We ran HSE06 on r2SCAN geometries on an O atom (bonded to 3 Ga; 3.20 Å from the defect) at an O vacancy (charge +2; the missing O was bonded to 1 In, 1 Ga and 1 Zn; nearest metals In at 2.6 Å, Zn at 2.9 Å and Zn at 3.4 Å) in a-InGaZnO₄ at a low density of 5.24 g/cm³ (remark: such values missed their lab check; a learned potential made the glass; includes a lasting rearrangement of the glass) and found that its ¹⁷O QCC (C_Q) is 4.31 MHz.